Simulation summary

O vacancy–NH complex near the amorphous SiO₂/amorphous InGaZnO₄ interface (model 2), 1.3 Å from interface 2 on the amorphous InGaZnO₄ side by TASK (remark: one site in one model; the glass itself may hold the carrier; includes a wider rearrangement of the stack; an unsure charge correction; its depth differs with its charge; the same calculation in HSE06 missed its lab check) => transition level above valence band of amorphous InGaZnO4 (+3/+2) 0.43 eV
N on O's site with added F near the interface of amorphous Al2O3 on amorphous InGaZnO4, 0.2 Å into the amorphous InGaZnO4 from interface 1 by HSE06 (remark: one site in one model; a metastable level; the glass itself may hold the carrier; includes a wider rearrangement of the stack; its depth differs with its charge; this method missed its lab check) => transition level above valence band of amorphous InGaZnO4 (+3/+2) 2.28 eV